Calculated properties

## Cu2 Sb2 Se5 [C2/m], two-dimensional crystal, layer count 1
r2SCAN+D3(BJ) results
mean distance to the nearest neighbour: 2.413 Å
height between the outermost atoms: 6.010 Å
lattice constant a: 3.934 Å
lattice constant b: 6.444 Å

## Cu1 O7 P2 Zn1 [C2]
PBEsol+U results
largest spin moment on one atom: 0.808 μB

## Hf1 S2 Te2 Zr1, neutral vacancy on the Zr sublattice in a sheet, supercell of 36 atoms
r2SCAN results
work function: 5.75 eV

## Cu1 Hf1 In1 Pd1 [F-43m], Au substituting for Pd, 1/8 substitution
HSE06 results
density of states within about 0.4 eV of the Fermi level: 0.256 states/eV per atom

## As4 Ge1 Mg1 Si1 Zn1 [I-4]
MS1 results
volume: 23.3 Å³/atom

## Ga1 In1 Ti2 [P4/mmm], (110) slab, film 8.1 angstroms in thickness
HSE06 results
calculated band gap: 0.00 eV

## Au1 Co2 Hf5 [I4/mcm], neutral Hf antisite on the Co site, supercell of 32 atoms
HSE06 results
density of states within about 0.4 eV of the Fermi level: 0.639 states/eV per atom

## Br4 Cl2 Rb2 Tc1 [I4/mmm]
PBEsol results
formation energy: -1.21 eV/atom